Within r2SCAN, hexagonal Fe₃Pt₃Sb₂As (P6̄) (lattice parameters set to Fe₃Ni₃Sb₂As values) is found to have a mean nearest-neighbour distance of 2.404 Å and a mean distance d_avg of the 10 nearest atoms from the Pt site of 2.659 Å.
monoclinic CrCuTe₄ (P2/m) (+3% equibiaxial strain in (100), other strain components zero) was studied in r2SCAN, where its mean nearest-neighbour distance equals 2.690 Å, its shortest Cu–neighbor distance in the first coordination shell equals 2.601 Å and its longest Cu bond length in the first coordination shell equals 2.601 Å.
Mg2CdHgTe4 (P3m1) (+2% biaxial strain in the (0001) plane, other dimensions held) was studied in HSE06, where its mean nearest-neighbour distance equals 2.852 Å, its shortest Te–neighbor distance in the first coordination shell equals 2.831 Å and its longest Te bond length in the first coordination shell equals 2.877 Å.
GeZr3C3Sn (Amm2) (on the lattice of GeTa3C3Sn) was studied in PBEsol, where its mean nearest-neighbour distance equals 2.170 Å and its Zr-site bond distance averaged over the first neighbor shell equals 2.132 Å.
rhombohedral trinickel boride (R3̄c) (lattice parameters set to Ni₃C values) was studied in r2SCAN, where its mean nearest-neighbour distance equals 1.899 Å and its mean distance d_avg of the 6 nearest atoms from the B site equals 1.899 Å.
Al3BN2P2 (Cm) (on the lattice of Al3BN2As2) was studied in r2SCAN, where its mean nearest-neighbour distance equals 1.895 Å and its P-site bond distance averaged over the first neighbor shell equals 2.180 Å.
Within HSE06, wakefieldite (yttrium orthovanadate) (shear strain of +1.5% between the [001] and [100] directions) is found to have a mean nearest-neighbour distance of 1.796 Å, a shortest Y–neighbor distance in the first coordination shell of 2.304 Å and a longest Y bond length in the first coordination shell of 2.444 Å.
monoclinic Na₂ScSbS₄ (P2/m) (lattice parameters set to Na₂ScSbSe₄ values) was studied in r2SCAN, where its mean nearest-neighbour distance equals 2.796 Å and its mean distance d_avg of the 6 nearest atoms from the S site equals 2.914 Å.
Within HSE06+D3, tetragonal FeO₄ (I4̄2m) (pressure: 6 GPa) (remark: doubtful: two programs disagree under rVV10) is found to have a mean nearest-neighbour distance of 1.568 Å and a mean distance d_avg of the 4 nearest atoms from the Fe site of 1.568 Å.
Within r2SCAN, cubic ScAgZnAl (F4̄3m) (+3% equibiaxial strain in (001), other strain components zero) is found to have a mean nearest-neighbour distance of 2.856 Å, a shortest Zn–neighbor distance in the first coordination shell of 2.856 Å and a longest Zn bond length in the first coordination shell of 2.856 Å.
MgTiRuIr (F-43m) (+2% biaxial strain in the (111) plane, other dimensions held) was studied in r2SCAN, where its mean nearest-neighbour distance equals 2.658 Å, its shortest Ti–neighbor distance in the first coordination shell equals 2.651 Å and its longest Ti bond length in the first coordination shell equals 2.714 Å.
Within r2SCAN, AuPd (I41/amd) (on the lattice of PtPd) is found to have a mean nearest-neighbour distance of 2.765 Å and a mean distance d_avg of the 12 nearest atoms from the Au site of 2.772 Å.
Within r2SCAN, CaCdAl8O14 (C2) (+1.5% uniaxial strain along [010], other dimensions held) is found to have a mean nearest-neighbour distance of 1.801 Å, a shortest O–neighbor distance in the first coordination shell of 1.735 Å and a longest O bond length in the first coordination shell of 1.807 Å.
2H beta-CuCNS (shear strain of +1.8% between the [0001] and [11̄00] directions) was studied in r2SCAN, where its mean nearest-neighbour distance equals 1.469 Å, its shortest Cu–neighbor distance in the first coordination shell equals 1.884 Å and its longest Cu bond length in the first coordination shell equals 1.884 Å.
In2AlN3 (I-4m2) (+1.5% biaxial strain in the (001) plane, other dimensions held) was studied in r2SCAN, where its mean nearest-neighbour distance equals 2.060 Å, its shortest N–neighbor distance in the first coordination shell equals 1.956 Å and its longest N bond length in the first coordination shell equals 2.174 Å.
orthorhombic RbIn₂ (Imma) (lattice parameters set to CsIn₂ values) was studied in r2SCAN, where its mean nearest-neighbour distance equals 3.330 Å and its mean distance d_avg of the 14 nearest atoms from the Rb site equals 3.959 Å.